DFT results

tetragonal Ag2MgGeTe4 (I-42m), temperature: 900, bands: hse06, doping: 19
functional: Boltzmann transport in two models of scattering (r2SCAN's bands fitted to HSE06's, with spin-orbit coupling)
two-signed S(900 K): -70 μV/K